Task: estimate the r2SCAN+rVV10 result for the reaction O-H* + O-AlMe2* → (O)2AlMe* + CH4 (later ligand exchange; following O-H* + AlMe3 → O-AlMe2* + CH4; the grafted Al is bonded to one O and one OH of the surface) on amorphous InGaZnO4 with an areal OH density of 6.9 groups/nm² (1.16 nm² cell) (remark: one patch of a glass that a learned potential made).
Answer: TS distance between the H and C atoms that become bonded 1.32 angstrom, TS distance between the Al and O atoms that become bonded 2.83 angstrom, TS bond length of the O–H bond that is cleaved 1.33 angstrom, TS bond length of the Al–C bond that is cleaved 2.11 angstrom and lower bound on the size of the imaginary frequency along the reaction coordinate at the TS 938 cm-1

Q: What does r2SCAN+rVV10 give for the reaction O-H* + Ru(PhEt)(Et-chd) → O-Ru(Et-chd)(PhEt·H)* (Ru(PhEt)(Et-chd) = (1-ethyl-1,4-cyclohexadiene)(ethylbenzene)ruthenium) on Cu2O(100) with bridging OH at an areal density of 5.6/nm², standing in for copper's native oxide (1.43 nm² cell)?
A: The H–C separation at the saddle point for the bond that forms is 1.34 angstrom, the Ru–O separation at the saddle point for the bond that forms is 2.24 angstrom, the dTS(O–H) of the bond cleaved in the reaction is 1.30 angstrom and the lower bound for the imaginary normal-mode frequency of the first-order saddle point is 1154 cm-1.

Task: estimate the r2SCAN+rVV10 result for the reaction C6H18NSi2* + H2O → SiMe3(NHSiMe3) + OH* at a full inhibitor layer of hexamethyldisilazane (bound by SiMe3(NHSiMe3) → Si2C6H18N* + ½ H2; 2.0 per nm²) on W (110), bare (1.48 nm² cell) (remark: some of the layer's molecules broke further as it was packed).
Answer: H–C separation at the saddle point for the bond that forms 1.52 angstrom, dTS(O–H) of the bond cleaved in the reaction 1.13 angstrom, C-W interatomic distance at the TS geometry (min. of 3 bonds broken in the reaction) 2.31 angstrom, longest carbon–tungsten distance in the transition state among the 3 such bonds broken in the reaction 3.82 angstrom, dTS(N–W) of the bond cleaved in the reaction 4.06 angstrom and lower bound for the imaginary normal-mode frequency of the first-order saddle point 621 cm-1

Task: estimate the r2SCAN+rVV10 result for the reaction N-H* + Hf(MeCp)2Me2 → N-Hf(MeCp)Me2* + MeCpH (Hf(MeCp)2Me2 = dimethylbis(methylcyclopentadienyl)hafnium) on AlN(0001) surface terminated by NH2 on three quarters of the top Al and by NH3 on the remaining quarter (1.00 nm² cell) (remark: crowded by its periodic images; the polar slab has an unscreened field).
Answer: H–C separation at the saddle point for the bond that forms 1.46 angstrom, Hf–N separation at the saddle point for the bond that forms 2.20 angstrom, dTS(N–H) of the bond cleaved in the reaction 1.32 angstrom and lower bound for the imaginary normal-mode frequency of the first-order saddle point 1219 cm-1

Task: estimate the r2SCAN+rVV10 result for the reaction Si-H* + Ru(cymene)(chd) → Si-Ru(chd)(cymene·H)* (Ru(cymene)(chd) = (1,3-cyclohexadiene)(p-cymene)ruthenium) on Si(100)-(2×1), with one H on each dimer atom (1.18 nm² cell).
Answer: H–C separation at the saddle point for the bond that forms 1.44 angstrom, Ru–Si separation at the saddle point for the bond that forms 2.47 angstrom, dTS(Si–H) of the bond cleaved in the reaction 2.81 angstrom and lower bound for the imaginary normal-mode frequency of the first-order saddle point 541 cm-1

Q: What does r2SCAN+rVV10 give for the reaction O-H* + (O)2GaMe* → (O)3Ga* + CH4 (later ligand exchange; following O-H* + GaMe3 → O-GaMe2* + CH4 and then O-H* + O-GaMe2* → (O)2GaMe* + CH4; the grafted Ga is bonded to two O and two OH of the surface) on hydroxylated β-Ga2O3 substrate, (010) face, OH site density 5.8 nm^-2 (terminal) and 5.8 nm^-2 (bridging) (1.37 nm² cell)?
A: The TS distance between the H and C atoms that become bonded is 1.37 angstrom, the TS bond length of the O–H bond that is cleaved is 1.31 angstrom, the TS bond length of the Ga–C bond that is cleaved is 2.22 angstrom and the lower bound on the size of the imaginary frequency along the reaction coordinate at the TS is 1410 cm-1.

Task: estimate the r2SCAN+rVV10 result for the reaction O-H* + AlEt3 → O-AlEt2* + C2H6 (first ligand exchange) on hydroxylated monoclinic HfO2(-111), with 2.3 terminal OH and 2.3 bridging OH per nm² (1.31 nm² cell) (remark: other bonds change too).
Answer: TS distance between the H and C atoms that become bonded 1.46 angstrom, TS distance between the Al and O atoms that become bonded 1.79 angstrom, TS bond length of the O–H bond that is cleaved 1.19 angstrom, TS bond length of the Al–C bond that is cleaved 2.13 angstrom and lower bound on the size of the imaginary frequency along the reaction coordinate at the TS 853 cm-1

Q: What does r2SCAN+rVV10 give for the reaction O-H* + InMe3 → O-InMe2* + CH4 (first ligand exchange) on OH-functionalized amorphous SiO2 (4.1 groups/nm²) (1.45 nm² cell) (remark: one patch of a glass that a learned potential made)?
A: The saddle-point distance R(H···C) of the bond formed in the reaction is 1.48 angstrom, the saddle-point distance R(In···O) of the bond formed in the reaction is 3.19 angstrom, the TS bond length of the scissile O-H bond is 1.18 angstrom, the TS bond length of the scissile In-C bond is 2.36 angstrom and the lower limit for the imaginary reaction-coordinate frequency of the activated complex is 855 cm-1.

Task: estimate the r2SCAN+rVV10 result for the reaction C2H5* → H* + C2H4(g) (β-hydride elimination; the group's β H atom goes to the C atom that bore the alkyl) at two neighbouring top atoms (C-C2H5 and C-H) on otherwise H-covered 4H-SiC(000-1) (0.98 nm² cell).
Answer: TS distance between the H and C atoms that become bonded 1.78 angstrom, TS bond length of the C–H bond that is cleaved 1.39 angstrom, C-C distance at the transition state (a bond that the reaction breaks, shorter of two) 2.26 Å, C-C distance at the transition state (a bond that the reaction breaks, longer of two) 3.11 Å and lower bound on the size of the imaginary frequency along the reaction coordinate at the TS 1624 cm-1

Task: estimate the r2SCAN+rVV10 result for the reaction Et* + H* → C2H6 (ligand's removal by adsorbed hydrogen; following C2H6 → Et* + H*) on bare Ru(0001) facet (1.01 nm² cell).
Answer: TS distance between the H and C atoms that become bonded 1.57 angstrom, length of the shortest of 3 scissile H–Ru bonds in the TS geometry 1.68 angstrom, TS bond length r(H–Ru), longest of 3 bonds broken in the reaction 3.07 angstrom, length of the shortest of 3 scissile C–Ru bonds in the TS geometry 2.28 angstrom, TS bond length r(C–Ru), longest of 3 bonds broken in the reaction 3.66 angstrom and lower bound on the size of the imaginary frequency along the reaction coordinate at the TS 972 cm-1

Q: What does r2SCAN+rVV10 give for the reaction N-H* + InMe3 → N-InMe2* + CH4 (first ligand exchange) on TiN(111), with a full layer of NH in the places of the next N (0.93 nm² cell)?
A: The TS distance between the H and C atoms that become bonded is 1.51 angstrom, the TS distance between the In and N atoms that become bonded is 2.43 angstrom, the TS bond length of the N–H bond that is cleaved is 1.25 angstrom, the TS bond length of the In–C bond that is cleaved is 2.49 angstrom and the lower bound on the size of the imaginary frequency along the reaction coordinate at the TS is 1223 cm-1.

Q: What does r2SCAN+rVV10 give for the reaction O-H* + GaMe3 → O-GaMe2* + CH4 (first ligand exchange) on Ge(100)-(2×1) with one OH and one H per dimer, all OH on the same side of the dimer row (1.28 nm² cell)?
A: The TS distance between the H and C atoms that become bonded is 1.45 angstrom, the TS distance between the Ga and O atoms that become bonded is 2.04 angstrom, the TS bond length of the O–H bond that is cleaved is 1.20 angstrom, the TS bond length of the Ga–C bond that is cleaved is 2.18 angstrom and the lower bound on the size of the imaginary frequency along the reaction coordinate at the TS is 1216 cm-1.

Task: estimate the r2SCAN+rVV10 result for the reaction Ru(dmbd)(CO)2* + H2 → RuH(CO)2(dmbd·H)* on amorphous Si3N4 with 4.3 NH2 and 4.3 NH per nm², carrying the product of Ru(dmbd)(CO)3 → Ru(dmbd)(CO)2* + CO (1.16 nm² cell) (remark: one patch of a glass that a learned potential made; the slab has a lower form).
Answer: H–C separation at the saddle point for the bond that forms 1.68 angstrom, Ru–H separation at the saddle point for the bond that forms 1.65 angstrom, H-H separation in the transition state, bond broken in the reaction 1.07 angstrom and lower bound for the imaginary normal-mode frequency of the first-order saddle point 848 cm-1

Task: estimate the r2SCAN+rVV10 result for the reaction NH3(g) + CH3* → NH2* + CH4(g) (exchange with a surface group; the molecule's H atom bonds to the surface group's C atom, and the rest of the molecule stays on the surface) at a surface Ga atom on otherwise H-terminated GaN(0001) with one Si atom substituted at the nearest equivalent top-layer site not bonded to the reaction site (H on three top atoms in four, a neighbouring Ga bears H, 1.05 nm² cell).
Answer: TS distance between the H and C atoms that become bonded 1.26 angstrom, TS bond length of the N–H bond that is cleaved 1.56 angstrom, TS bond length of the Ga–C bond that is cleaved 2.22 angstrom and lower bound on the size of the imaginary frequency along the reaction coordinate at the TS 805 cm-1

Q: What does r2SCAN+rVV10 give for the reaction O-H* + O-AlMe(OiPr)* → (O)2Al(OiPr)* + CH4 (later ligand exchange; following O-H* + AlMe2(OiPr) → O-AlMe(OiPr)* + CH4; the grafted Al is bonded to one O and one OH of the surface) on hydroxylated α-Al2O3(0001), with 15.3 bridging OH per nm² (1.37 nm² cell)?
A: The TS distance between the H and C atoms that become bonded is 1.40 angstrom, the TS bond length of the O–H bond that is cleaved is 1.23 angstrom, the TS bond length of the Al–C bond that is cleaved is 2.18 angstrom and the lower bound on the size of the imaginary frequency along the reaction coordinate at the TS is 1144 cm-1.

Task: estimate the r2SCAN+rVV10 result for the reaction O-H* + GaMe3 → O-GaMe2* + CH4 (first ligand exchange) on hydroxylated m-ZrO2(-111) with 4.5 bridging OH groups per nm² (1.33 nm² cell).
Answer: TS distance between the H and C atoms that become bonded 1.36 angstrom, TS distance between the Ga and O atoms that become bonded 1.94 angstrom, TS bond length of the O–H bond that is cleaved 1.31 angstrom, TS bond length of the Ga–C bond that is cleaved 2.19 angstrom and lower bound on the size of the imaginary frequency along the reaction coordinate at the TS 1172 cm-1